First-principles data

compound	symmetry	system	functional	remark	result
KMgNiO6I	P312	+3.6% biaxial strain in the (0001) plane, other dimensions held	mBJ	doubtful	hole effective mass m_h* harmonically averaged over directions 5.210 m₀
BiAu2AsO8	C2, No. 5	under uniaxial strain of +3% in the [100] direction	PBE	doubtful	hole effective mass m_h* harmonically averaged over directions 4.180 m₀
Ba2NF	P-3m1	+4.5% biaxial strain in the (0001) plane, other dimensions held	PW91	-	hole effective mass m_h* harmonically averaged over directions 3.082 m₀
ordered BaZr0.5Ti0.5O3	Amm2, No. 38	under uniaxial strain of -1% in the [100] direction	LDA+U	-	hole effective mass m_h* harmonically averaged over directions 1.323 m₀
Sc2Ge2Te5	P-3m1, No. 164	-	LDA	-	hole effective mass m_h* harmonically averaged over directions 1.060 m₀
Ti2LaNaO6	P4/mmm, No. 123	-	PBEsol	doubtful	hole effective mass m_h* harmonically averaged over directions 1.411 m₀
ordered Sc0.8In0.2N	Immm, No. 71	under uniaxial strain of +1.2% in the [001] direction	LDA	-	hole effective mass m_h* harmonically averaged over directions 0.459 m₀; E_strained − E_unstrained 1.641 meV atom⁻¹; tension-positive uniaxial stress 4.262 GPa
ordered MoS1.5Te0.5	P3m1, No. 156	(0001) in-plane biaxial strain of -4.5%	LDA+SOC	-	hole effective mass m_h* harmonically averaged over directions 0.780 m₀
MoS2	-	sheet, -1.2% biaxial strain in its plane	LDA	-	hole effective mass m_h* harmonically averaged over directions 0.584 m₀; E_strained − E_unstrained 4.751 meV atom⁻¹; mean in-plane stress (σ_xx + σ_yy)/2 (negative in compression) -2.304 N/m
NaAgGeO3	Pmm2	-	vdW-DF	doubtful	hole effective mass m_h* harmonically averaged over directions 1.221 m₀
Si2N2O	Cmc2_1, No. 36	(010) in-plane biaxial strain of -3%	PBE	doubtful	hole effective mass m_h* harmonically averaged over directions 3.606 m₀; E_strained − E_unstrained 22.31 meV atom⁻¹
Zn5HgTe6	Pm, No. 6	-	rSCAN	-	hole effective mass m_h* harmonically averaged over directions 0.214 m₀